Computed values

At the GGA-PBEsol level, TiOF in R3̄m (under biaxial strain of +0.5% in the (0001) plane) shows a unit-cell parameter a of 3.465 Å, a c lattice constant of 17.19 Å, a ρ of 4.620 g/cc, a mean nearest-neighbour distance of 2.087 Å, a shortest bond length from O to its first coordination sphere of 2.015 Å and a distance from O to its farthest first-shell neighbor of 2.049 Å. In the lab, unstrained TiOF (rutile, P42/mnm) shows a density of 4.22 g/cm³ (X-ray density, X-ray cell).
According to GGA-PBE, HfMoN2 in P-6m2 (-1.2% biaxial strain in the (11-20) plane) has a unit-cell parameter a of 2.961 Å, a c lattice constant of 11.34 Å, a ρ of 11.54 g/cc, a mean nearest-neighbour distance of 2.217 Å, a shortest bond length from Hf to its first coordination sphere of 2.240 Å and a distance from Hf to its farthest first-shell neighbor of 2.258 Å.
At the GGA-PBEsol level, TiRu3Al6 in Amm2 (at 5 GPa) shows a unit-cell parameter a of 4.314 Å, a unit-cell parameter b of 4.310 Å, a c lattice constant of 14.64 Å, a ρ of 6.258 g/cc and a mean nearest-neighbour distance of 2.543 Å.
According to GGA-PBEsol, Si5C4Ge in Cm (+1.6% biaxial strain in the (001) plane) has a unit-cell parameter a of 10.96 Å, a unit-cell parameter b of 3.207 Å, a c lattice constant of 8.023 Å, a ρ of 3.550 g/cc, a mean nearest-neighbour distance of 1.955 Å and a shortest bond length from Ge to its first coordination sphere of 2.300 Å.